DFT results

V9MoW in Cm, at 4.5 GPa by r2SCAN => mean atomic volume 13.5 Å³ per atom
MgZnAl₄Se₈ in R3m, rhombohedral by SOGGA => direction-averaged hole mass m_h (harmonic mean) 0.869 m_0
HfZrV₂Se₈ in P2/m, monoclinic, at 4 GPa by rev-vdW-DF2 => density of electronic states g(E) within roughly 0.4 eV on either side of the Fermi level 0.511 states/eV per atom, DOS spin polarization near E_F 43.71 %, maximum spin magnetic moment on a single atom 1.112 μ_B
BaLaFeNbO₆ in I-4, tetragonal by r2SCAN => mean atomic volume 13.1 Å³ per atom
AgCo₂AlTe₄ in I-42m, tetragonal by MS-PBEl (remark: not the ground state; doubtful) => density of electronic states g(E) within roughly 0.2 eV on either side of the Fermi level 0.836 states/eV per atom
AuCd4 in I4/m by LDA => mean atomic volume 18.2 Å³ per atom
MgCu₅Sn in P4/mmm, tetragonal, on the lattice of MgPt5Sn by PBEsol => reflectivity at 589 nm 79.29 %, refractive index at 589 nm 1.092, optical constant k at λ = 589 nm 4.089, refractive index at 193 nm 0.653, optical constant k at λ = 193 nm 1.591
Sr₁₀N₄SeS₃ in P1, triclinic by HSE06 => theoretical electronic band gap 1.62 eV
In2ScPd3 in P4/mmm by BLYP => density of electronic states g(E) within roughly 0.2 eV on either side of the Fermi level 0.462 states/eV per atom
La4CuO7 in C2/m, -0.8% uniaxial strain along [100] by PBEsol+DMFT => largest persistent d-electron local moment in the paramagnet 0.098 μ_B, largest instantaneous d-shell moment m_inst 0.744 μ_B, mass enhancement m*/m 1.411
TiTeSe₂ in Pm, monoclinic, +3.6% uniaxial strain along [100] by rev-vdW-DF2 (remark: doubtful) => energy relative to the unstrained structure 8.239 meV per atom
PtVGeSi in P4mm, tetragonal by PET-OMat-S (machine-learned potential) => second-order elastic constant C44 79.29 GPa, Poisson's ratio (Voigt–Reuss–Hill average) 0.376, longitudinal sound speed in the polycrystalline material 4.628 km/s, shear sound speed (polycrystalline) 2.066 km/s, θ_D from elastic constants 283.0 K